Calculated properties

Tl2NbI4Br2 (space group C2/m); r²SCAN+rVV10; magnitude of m_s(Nb) with SOC 0.65 μB
Hf2TiAl3 (space group P63/mmc); r2SCAN; magnitude of m_s(Ti) with SOC 0.58 μB; total spin magnetization with SOC 0.84 μB per formula unit
K4BiNp3S8 (space group R-3m); r²SCAN+rVV10; magnitude of m_s(Np) with SOC 3.52 μB; total spin magnetization with SOC 11.61 μB per formula unit
KNp(AsO4)2 (space group C2/m); r2SCAN; magnitude of m_s(Np) with SOC 1.67 μB; total spin magnetization with SOC 1.87 μB per formula unit